Crystal; Symmetry; Functional; Formation energy [eV/atom]
hexagonal BaCa2Y6O12; P-6; r2SCAN; -3.61
rhombohedral Cs2Cu3PdF12; R-3m; r2SCAN; -2.11
Y4C2PH; Cmcm; r2SCAN; -0.90
monoclinic Sr2(CN2)I2; C2/m; r2SCAN+rVV10; -1.42
monoclinic C12H8CdCl2N2; C2/c; r2SCAN+rVV10; -0.17
monoclinic Cd2UO5; C2/c; r2SCAN; -2.29
tetragonal MgFeRh2; P4/mmm; r2SCAN; -0.38
orthorhombic Co5IrPt6; Immm; r2SCAN; -0.10